DFT results

Calculations on SnPbS$_2$ (space group Pm, no. 6) with r²SCAN+rVV10 yield a mean distance from the Pb site to its 3 nearest neighbours of 2.865 Å.